Q: What does r2SCAN+U give for a chemically disordered alloy of Ca2Ni0.5Co0.5WO6 [#14]?
A: The mean atomic volume is 11.6 A^3/atom.